PBEsol with a finer k-mesh on r2SCAN+rVV10 geometries predicts that a shorted metal-ferroelectric-metal structure of Pca2_1 HfO2(001) with W(110) as top and bottom electrodes (8 cation planes thick, bcc W strained to fit the film, abrupt single-domain model, polarization counted from cubic fluorite, with 1/2 O added and 1/2 H added for each outermost cation at its top interface, polarized toward the top interface) (remark: not checked against measurements; includes any change in the interface's reconstruction) has an energy change from the stoichiometric interface (relative to O2 and H2 at 0 K, uncorrected) of -4.35 eV per OH added.
PBEsol with a finer k-mesh on r2SCAN+rVV10 geometries predicts that the short-circuited TiN(111)/Pca2_1-Hf0.5Zr0.5O2(001)/TiN(111) heterostructure with each electrode terminated by its N plane (8 cation planes thick, ordered alloy, rock-salt TiN strained to fit the film, abrupt single-domain model, polarization counted from cubic fluorite, with 1/2 O added and 1/2 H added for each outermost cation at its top interface, polarized toward the top interface) (remark: not checked against measurements; an electrode reconstructed; an electrode reconstructed in the reference capacitor; includes any change in the interface's reconstruction) has an energy change from the stoichiometric interface (relative to O2 and H2 at 0 K, uncorrected) of -2.93 eV per OH added.